optB86b-vdW gives tungsten(VI) dioxydibromide (#42) a volumetric mass density of 5.55 g/cc and an energy relative to the most stable decomposition products of -26 meV per atom.

r²SCAN+rVV10 predicts that B3BeP3V5 (#156) has a volumetric mass density of 5.10 g/cc, an energy relative to the most stable decomposition products of 51 meV per atom, a cohesion energy of 5.62 eV per atom and an electronic density of states at the Fermi level N(EF) of 0.38 per eV per atom.

r²SCAN+rVV10 gives Bi4Hg3Li2Pb (#123) a volumetric mass density of 10.41 g/cc, an energy relative to the most stable decomposition products of 46 meV per atom, a cohesion energy of 2.00 eV per atom and an electronic density of states at the Fermi level N(EF) of 0.33 per eV per atom.

DFT (r2SCAN) predicts that ordered MnAs0.25P0.75 (#6) has a volumetric mass density of 5.73 g/cc, an energy relative to the most stable decomposition products of 35 meV per atom, a cohesion energy of 3.74 eV per atom and an electronic density of states at the Fermi level N(EF) of 0.38 per eV per atom.

r²SCAN+rVV10 gives As2F8Hg3O2 (#2) (spin-unpolarized) a volumetric mass density of 7.10 g/cc and a cohesion energy of 3.17 eV per atom.

DFT (r2SCAN) gives calcium subnitride (#141) a volumetric mass density of 2.33 g/cc, a cohesion energy of 3.79 eV per atom and an electronic density of states at the Fermi level N(EF) of 0.26 per eV per atom.

r²SCAN+rVV10 gives β-gallium monoselenide (#194) a volumetric mass density of 5.02 g/cc, an energy relative to the most stable decomposition products of -90 meV per atom and a cohesion energy of 3.54 eV per atom. In the lab, it shows a density of 5.03 g/cm³ (hexagonal).

DFT (r2SCAN) predicts that CuAl2-type iron hemiboride has a volumetric mass density of 7.41 g/cc, an energy relative to the most stable decomposition products of -28 meV per atom, a cohesion energy of 5.42 eV per atom and an electronic density of states at the Fermi level N(EF) of 0.50 per eV per atom. Experiment gives Fe2B (I4/mcm) a density of 7.32 g/cm³ (tetragonal).

DFT (PBE) gives BBeTc2 (#38) a volumetric mass density of 8.69 g/cc, an energy relative to the most stable decomposition products of 48 meV per atom, a cohesion energy of 6.27 eV per atom and an electronic density of states at the Fermi level N(EF) of 0.57 per eV per atom.

DFT (r2SCAN) gives As2CsIrRu (#119) a volumetric mass density of 7.86 g/cc, an energy relative to the most stable decomposition products of -56 meV per atom, a cohesion energy of 4.55 eV per atom and an electronic density of states at the Fermi level N(EF) of 0.22 per eV per atom.

r²SCAN+rVV10 gives NPdSr (#123) a volumetric mass density of 6.20 g/cc, a cohesion energy of 4.31 eV per atom and an electronic density of states at the Fermi level N(EF) of 0.436 per eV per atom.

DFT (r2SCAN) gives PtBeGe (C2221) a volumetric mass density of 10.59 g/cc, an energy relative to the most stable decomposition products of 159 meV per atom and an electronic density of states at the Fermi level N(EF) of 0.40 per eV per atom.

DFT (r2SCAN) predicts that CPdY3 (#63) has a volumetric mass density of 5.83 g/cc and a cohesion energy of 5.35 eV per atom.

r²SCAN+rVV10 predicts that Hg3Ga2Te5Br2 (C2) has a volumetric mass density of 6.32 g/cc, an energy relative to the most stable decomposition products of 34 meV per atom and a cohesion energy of 2.36 eV per atom.

r²SCAN+rVV10 predicts that cubic zirconium(IV) oxide has a volumetric mass density of 6.25 g/cc and a cohesion energy of 7.65 eV per atom. Measurements on ZrO2 (Fm-3m) find a density of 5.89 g/cm³ (cubic, single crystal, synthetic gem cubic zirconia). Measurements on ZrO2 (phase not stated) find a cohesive energy of 7.573 eV per atom (heats of formation).

DFT (r2SCAN) predicts that BaLi8Zn (#166) has a volumetric mass density of 1.76 g/cc, a cohesion energy of 1.60 eV per atom and an electronic density of states at the Fermi level N(EF) of 0.577 per eV per atom.

r²SCAN+rVV10 predicts that F5KOW (#8) has a volumetric mass density of 4.73 g/cc, an energy relative to the most stable decomposition products of -6 meV per atom and a cohesion energy of 5.04 eV per atom.

r²SCAN+rVV10 predicts that AsO3Sb (#62) (spin-unpolarized) has a volumetric mass density of 4.62 g/cc and a cohesion energy of 4.17 eV per atom.

DFT (r2SCAN) predicts that Cs2Nb3ReO12 (R3m) (no spin) has a volumetric mass density of 5.33 g/cc and a cohesion energy of 6.04 eV per atom.

DFT (r2SCAN) predicts that HNiTa (#36) has a volumetric mass density of 12.79 g/cc, a cohesion energy of 5.13 eV per atom and an electronic density of states at the Fermi level N(EF) of 0.652 per eV per atom.

r²SCAN+rVV10 gives ditin trisulfide (#148) a volumetric mass density of 4.43 g/cc and a cohesion energy of 3.65 eV per atom. Measurements on Sn2S3 (ottemannite, Pnma) find a density of 4.806 g/cm³ (calculated from X-ray cell).

r²SCAN+rVV10 predicts that TlIn5S6 (P21/m) has a volumetric mass density of 5.36 g/cc, an energy relative to the most stable decomposition products of 0 meV per atom and a cohesion energy of 3.55 eV per atom.

r²SCAN+rVV10 predicts that thallium monotelluride (#166) has a volumetric mass density of 7.40 g/cc, an energy relative to the most stable decomposition products of 163 meV per atom, a cohesion energy of 2.54 eV per atom and an electronic density of states at the Fermi level N(EF) of 0.12 per eV per atom. As measured, TlTe (tetragonal, I4/mcm) has a density of 8.42 g/cm³.

r²SCAN+rVV10 predicts that Cl5Rb (#8) has a volumetric mass density of 2.40 g/cc, an energy relative to the most stable decomposition products of 35 meV per atom and a cohesion energy of 2.13 eV per atom.